## amorphous InGaZnO4, Zn atom (neighbours O at 1.93, 1.94, 2.04 and 2.08 Å; nearest metal Zn at 2.90 Å; 2.61 Å from the defect) at interstitial H (charge +1; as a hydroxyl; nearest metals Zn at 2.3 Å, Ga at 2.5 Å, Zn at 2.6 Å, Ga at 2.7 Å and Zn at 3.4 Å)
LAK ΔSCF on r²SCAN geometries results
remark: not checked against measurements; a learned potential made the glass; without the cell's charged background, about 0.2 eV higher per unit of positive charge
Zn 2p XPS binding energy shift vs. the mean over Zn atoms in the defect-free film: 0.43 eV